Crystal & Case & Method & Remark & N-N distance in the transition state (breaking bond) [Å] & Magnitude of the transition state's imaginary frequency (rigid slab) [cm-1] & Net Bader charge on the adsorbate in the transition state [e] & Zero-point correction to the forward barrier [eV] \\
\hline
the reaction N2H4* → 2 NH2* on Mo(110) precovered with 8.9 Cl per nm² & 1.12 nm² cell & rev-vdW-DF2 & the layer rearranges into a higher form than its reference, and a lower one may exist & 1.87 & 486 & -0.21 & -0.13 \\
decomposition of surface-bound N$_{2}$ to 2 surface-bound nitrogen atoms on the Ru(0001) facet & - & rev-vdW-DF2 & - & 1.67 & 637 & -1.26 & -0.10 \\
NHNH(ads) → 2 NH(ads) on Ir(111) & - & rev-vdW-DF2 & - & 1.84 & 522 & -0.69 & -0.10 \\
bond scission in adsorbed NH$_{2}$N yielding NH$_{2}$* + N* on the Hf/N termination of HfN(100) & - & rev-vdW-DF2 & the program warned about an electronic state & 1.92 & 576 & -1.30 & -0.08 \\